Computed values

At the r²SCAN level, the manganese interstitial (Mn_i) in NiGe64 [R-3m] shows an E_bind (single Mn interstitial) of -1.92 eV, an excess volume of the cell with one added Mn atom over the pristine cell of 16.9 Å³ and a change in the cell's net magnetic moment due to a single manganese interstitial of 4 μ_B. According to r²SCAN, interstitial Mn in Ba4Nb14O23 [Cmmm] has an E_bind (single Mn interstitial) of -2.75 eV, an excess volume of the cell with one added Mn atom over the pristine cell of 12.3 Å³ and a change in the cell's net magnetic moment due to a single manganese interstitial of 3.22 μ_B. According to r²SCAN, interstitial Mn in Zr2GeN [P63/mmc] (remark: with the framework broken) has an E_bind (single Mn interstitial) of -0.81 eV. At the r²SCAN level, interstitial Mn in Nb5N6 [P63/mcm] shows an E_bind (single Mn interstitial) of -0.30 eV, an excess volume of the cell with one added Mn atom over the pristine cell of 5.5 Å³ and a change in the cell's net magnetic moment due to a single manganese interstitial of 4.12 μ_B.